At the rVV10+SOC level, Ni$_5$Ag (#123) shows a density of states within about 0.2 eV of the Fermi energy of 1.458 states/eV per atom, a max. atomic spin moment m$_s$ of 0.647 μB and a largest absolute orbital contribution to an atom's magnetic moment of 0.053 μB. According to HSE06, W$_2$Nb (#63) (+1.2% biaxial strain in the (100) plane) has a density of states within about 0.2 eV of the Fermi energy of 0.374 states/eV per atom, a strain energy of 7.131 meV atom⁻¹ and a ⟨σ$_∥$⟩ (tension positive) of 5.894 GPa. According to SCAN+rVV10, K2HfTaO6 (Fm-3m) has a density of states within about 0.2 eV of the Fermi energy of 0.501 states/eV per atom. At the LDA level, Ti$_2$Mo$_2$N$_3$ (#139) shows a density of states within about 0.2 eV of the Fermi energy of 0.379 states/eV per atom. At the HSEsol level, Sc$_2$ZnAl (#123) (+2% biaxial strain in the (110) plane) shows a density of states within about 0.2 eV of the Fermi energy of 0.419 states/eV per atom, an average Fermi velocity of 4.634 10⁵ m/s, a strain energy of 9.195 meV atom⁻¹ and a ⟨σ$_∥$⟩ (tension positive) of 3.739 GPa. At the TM level, HfIr$_2$Si$_2$ (#139) shows a density of states within about 0.2 eV of the Fermi energy of 0.307 states/eV per atom. At the rev-vdW-DF2 level, Nb$_4$C$_3$ (#139) shows a density of states within about 0.2 eV of the Fermi energy of 0.416 states/eV per atom. At the PBEsol level, PtIn2 (Fm-3m) (+4.5% shear strain between [110] and [001]) shows a density of states within about 0.2 eV of the Fermi energy of 0.380 states/eV per atom, an average Fermi velocity of 11.23 10⁵ m/s, a strain energy of 3.996 meV atom⁻¹ and a σ$_{shear}$ of 1.398 GPa. According to PBEsol, BaNiS3 (P63/mmc) has a density of states within about 0.2 eV of the Fermi energy of 0.334 states/eV per atom. At the BLYP level, IrPd$_3$Al$_4$ (#123) shows a density of states within about 0.2 eV of the Fermi energy of 0.269 states/eV per atom. At the WC level, MoAs$_2$ (#12) (+6.75% shear strain between [001] and [010]) shows a density of states within about 0.2 eV of the Fermi energy of 0.341 states/eV per atom. According to r2SCAN, Ti$_4$Zn (#139) (-2.4% biaxial strain in the (100) plane) has a density of states within about 0.2 eV of the Fermi energy of 1.189 states/eV per atom, a strain energy of 12.44 meV atom⁻¹ and a ⟨σ$_∥$⟩ (tension positive) of -4.777 GPa.